formula  space group  system  method  remark  result
Al3GaSc2Si4Ta2  C2  (001) plane strained biaxially by -2%  r²SCAN  -  electronic density of states near the Fermi level (within about 0.4 eV) 0.587 states/eV per atom
Cu2LiO4Sc  P4/mmm  -  optB88-vdW  doubtful: it includes the strain energy of another functional's geometry  formation energy -1.9 eV atom⁻¹